DFT results

| Formula | Symmetry | Case | Method | Remark | Result |
|---|---|---|---|---|---|
| amorphous 2:3:1 indium-gallium-zinc oxide | - | O atom (bonded to 2 In and 1 Ga; 2.71 Å from the defect) at interstitial H (charge +1; as a hydroxyl; nearest metals Zn at 2.3 Å, Ga at 2.6 Å, In at 2.6 Å, In at 2.7 Å and Ga at 2.9 Å) | r2SCAN meta-GGA | such values missed their lab check; a learned potential made the glass | oxygen-17 quadrupolar coupling C_Q 4.94 MHz; EFG tensor asymmetry 0.43 |
| 3C-silicon carbide | F$\bar{4}$3m, No. 216 | complex formed by a carbon-on-silicon antisite defect and a carbon-on-silicon antisite defect (C$_{Si}$–C$_{Si}$), 3C polytype, charge +2, Cs symmetry, local vibrational mode: the 2nd highest of 6 | r2SCAN meta-GGA | the structure may be metastable in r2SCAN; may lie within the host's longitudinal optical band | wave number within the harmonic approximation 1008 cm⁻¹; harmonic frequency with both ¹²C atoms of the defect replaced by ¹³C 988 cm⁻¹ |
| bare Ge(100), with buckled dimers (p(2×2)) | - | band of the antisymmetric N-C stretch of CH3 bonded to N (mixed with the rock of CH3 bonded to N; the higher in wavenumber of 2 such; 4 modes per cell) at the reacting site after the step Hf(NMe2)4 → Hf(NMe2)3* + NMe2*, 1.3 nm² cell | r²SCAN+rVV10 | the product may have lower forms | intensity-weighted average harmonic wavenumber 1168 cm⁻¹; harmonic vibrational frequency upon H-to-D isotopic substitution 1168 cm⁻¹ |
| silicon | - | complex formed by a substitutional nitrogen dopant and a nickel interstitial defect (N$_{Si}$–Ni$_{i}$), total spin moment of 0 μB in the +1 charge state and 1 μB in the 0 charge state, with a metastable structure in the 0 charge state | DD-r²SCAN | - | ΔQ (+1/0) 2.91 amu^½ Å; maximum displacement of any atom between the q = +1 and q = 0 geometries 0.29 Å |
| amorphous In-Zn oxide (In:Zn = 2:1) | - | O atom (of a hydroxyl; neighbours Zn at 1.96 Å (which has 4 O), Zn at 1.97 Å (4 O), In at 2.46 Å (5 O); H at 0.973 Å; 0.97 Å from the defect) at interstitial H (charge -1; as a hydroxyl; nearest metals Zn at 2.3 Å, Zn at 2.4 Å, Zn at 2.7 Å, In at 2.7 Å and In at 3.0 Å) | LAK ΔSCF on r²SCAN geometries | a learned potential made the glass; it may ionize in a larger cell; metals trap two of the electrons, and in HSE06 such forms are almost never as stable as charge +1; without the cell's charged background, about 0.2 eV higher per unit of positive charge | O 1s BE shift vs. mean O BE of the defect-free film 1.95 eV |
| gaseous PdCl2(cod) | - | name: dichloro(1,5-cyclooctadiene)palladium | r²SCAN-D4//ωB97X-D3(BJ) | not checked against measurements | vertical ionisation energy (VIE) 8.59 eV; adiabatic ionization energy 8.36 eV; vertical EA 1.16 eV; EA_ad (rearranged anion structure) 1.65 eV; vertical detachment energy of the rearranged anion 3.05 eV |
| ZrI$_2$/D0_23-ZrAl$_3$(110) (Al-terminated) | - | - | RPBE//rev-vdW-DF2 | the same calculation in rev-vdW-DF2 missed its lab check | formation energy, ΔE$_{form}$, using solid Zr, HI gas and H$_2$ gas as references -3.62 eV |
| bare monoclinic HfO2(-111) | - | F atom (in C4F5; bonded to C, and to Hf of the surface) of reacted hexafluorobutadiene (split into C4F5 (on Hf and O) and F (on Hf)), coverage 0.76 per nm² | PBEsol ΔSCF on r²SCAN+rVV10 geometries | not checked against measurements; other products may be lower | shift in F 1s binding energy relative to F–C in gaseous C$_4$F$_6$ at 1.35 Å bond length -0.80 eV |